At the PET-MAD-S 1.6 (machine-learned potential) level, TiIrGe (F4̄3m, no. 216) shows a lowest optical phonon at the zone centre (negative if imaginary) of 151.9 cm⁻¹. At the DFT (r2SCAN) level, CdGaAlSSe₃ (P1, no. 1) (under biaxial strain of -2% in the (001) plane) shows a lowest optical phonon at the zone centre (negative if imaginary) of 66.21 cm⁻¹. According to hybrid DFT (HSE06), La₃Sn₂Ga (P3̄m1, no. 164) has a lowest optical phonon at the zone centre (negative if imaginary) of 47.94 cm⁻¹. At the DFT (r2SCAN) level, Sr2NbO4 (I4/mmm) (on the lattice of Ba2NbO4) shows a lowest optical phonon at the zone centre (negative if imaginary) of 50.38 cm⁻¹. At the DFT (PBEsol) level, AgCu2I4 (I-4) shows a lowest optical phonon at the zone centre (negative if imaginary) of 41.46 cm⁻¹. At the DFT (PBEsol) level, Ca₃AlO (Pm3̄m, no. 221) (under uniaxial strain of -0.5% in the [110] direction) shows a lowest optical phonon at the zone centre (negative if imaginary) of 147.3 cm⁻¹. At the SevenNet-l3i5 (machine-learned potential) level, Ga2Al5P4Sb3 (R3m) (+3% biaxial strain in the (11-20) plane) shows a lowest optical phonon at the zone centre (negative if imaginary) of 33.54 cm⁻¹. According to DFT (r2SCAN), BaIr₂Pd (R3m, no. 160) has a lowest optical phonon at the zone centre (negative if imaginary) of 57.60 cm⁻¹. According to DFT (r2SCAN), Ba₂CaTe₃ (P3̄m1, no. 164) has a lowest optical phonon at the zone centre (negative if imaginary) of 55.84 cm⁻¹, a mean lattice thermal conductivity at 300 K of 3.374 W/(m K), a lattice thermal conductivity across the c axis at 300 K of 3.212 W/(m K), a lattice thermal conductivity along the c axis at 300 K of 3.698 W/(m K) and a mean lattice thermal conductivity at 300 K with a single isotope of each element of 3.437 W/(m K). At the PET-OMAD-S (machine-learned potential) level, K2MgPbTe4 (I-42m) shows a lowest optical phonon at the zone centre (negative if imaginary) of 32.65 cm⁻¹. According to hybrid DFT (HSE06), TiPtAl5 (P4/mmm) has a lowest optical phonon at the zone centre (negative if imaginary) of 126.0 cm⁻¹. At the DFT-LDA level, Bi3Sb2Se (P-3m1) shows a lowest optical phonon at the zone centre (negative if imaginary) of 42.63 cm⁻¹. At the DFT (r2SCAN) level, SrAg₂GeS₄ (I222, no. 23) shows a lowest optical phonon at the zone centre (negative if imaginary) of 53.74 cm⁻¹. At the rev-vdW-DF2 level, HfSnSe₂Te₂ (C2/m, no. 12) (under biaxial strain of +2% in the (100) plane) shows a lowest optical phonon at the zone centre (negative if imaginary) of 30.40 cm⁻¹. According to DFT (r2SCAN), CuCNTe (R3m, no. 160) has a lowest optical phonon at the zone centre (negative if imaginary) of 117.3 cm⁻¹. According to DFT (PBEsol), Mg₃SnSe₄ (P4/mmm, no. 123) has a lowest optical phonon at the zone centre (negative if imaginary) of 48.03 cm⁻¹.